Q: What does transition-state theory on rev-vdW-DF2//r2SCAN+rVV10 give for the reaction N-H* + SiMe3(NMe2) → N-SiMe3* + HNMe2 (SiMe3(NMe2) = (dimethylamino)trimethylsilane) on α-cristobalite SiO2(101) with a surface NH2 density of 4.9 nm⁻² (in-plane cell area 1.63 nm², pressure of the gas 10 Pa) (remark: this method missed its lab check on sticking probabilities; the slab has a lower form; the surface is metastable, as it has a lower form)?
A: The Arrhenius Ea of the reaction from the adsorbed state at 250 °C is 1.26 eV, the log10(k/s⁻¹) from the adsorbed state at 250 °C is -1.7, the lg(k_rev/s⁻¹), T = 250 °C is -2.8 and the log10 of the probability of reaction per gas-surface collision at 250 °C is -14.0.